Computed values

crystal, space group, theory, result
monoclinic CoCuAg2F6, P21/c, r2SCAN+U, conduction-band effective mass 3.20 m0
monoclinic Pt2Ge3, P21/m, DFT (r2SCAN), average partial charge on platinum by Bader partitioning -0.81 e; average partial charge on germanium by Bader partitioning 0.54 e
trigonal Nb2CaBa3O9, P-3m1, DFT (r2SCAN), Pugh's ratio B/G 1.66; longitudinal wave speed c_L 6.32 km s⁻¹; v_t 3.65 km s⁻¹; average speed of sound 4.05 km s⁻¹; Debye temp. 492 K; glass limit of κ_lat 1.3 W/(m K)
hexagonal Zn2Ca2LiP3, P63/mmc, DFT (r2SCAN), m_h (∥ ab) 0.41 m0; c-axis hole effective mass 0.65 m0
ZrMnAs, Pnma, DFT (r2SCAN), E_f -0.87 eV/atom
tetragonal PdIr2ScB, P4/mmm, DFT (r2SCAN), product of resistivity and electron mean free path along the least favourable axis 69.8 ×10⁻¹⁶ Ω m²
C4H20B6N2O14, P-1, r2SCAN+rVV10, C 2p orbital occupancy per atom 2.9; occupied C 2p band centre relative to the VBM -4.58 eV; H 1s orbital occupancy per atom 0.5; occupied H 1s band centre relative to the VBM -5.45 eV; B 2p orbital occupancy per atom 1.1; occupied B 2p band centre relative to the VBM -5.03 eV
rhombohedral PmNd4Ce3N8, R-3m, DFT (r2SCAN), plasma energy 2.19 eV; Fermi velocity v_F (rms) 2.80 ×10⁵ m/s; ρ·λ 34.8 ×10⁻¹⁶ Ω m²; smallest intraband plasma frequency 2.00 eV; largest intraband plasma frequency 2.27 eV; electrical resistivity times electron mean free path (ρ·λ) for transport along the best axis 32.1 ×10⁻¹⁶ Ω m²
tetragonal PtPd2Sc3, P4/mmm, DFT (r2SCAN), E_f -1.04 eV/atom
Mn2CoGe, Imm2, DFT (r2SCAN), Mn 3d orbital occupancy per atom 5.7; occupied Mn 3d band center relative to the Fermi level -3.13 eV; Co 3d orbital occupancy per atom 7.8; occupied Co 3d band center relative to the Fermi level -2.79 eV; Ge 4s orbital occupancy per atom 1.5; occupied Ge 4s band center relative to the Fermi level -9.99 eV
monoclinic CuFe3P4O16, Pm, r2SCAN+U, spacing between the uppermost valence band and the next one of like spin 0.21 eV
Ni3Ir, Pnma, DFT (r2SCAN), density of states at the Fermi energy 0.96 per eV per atom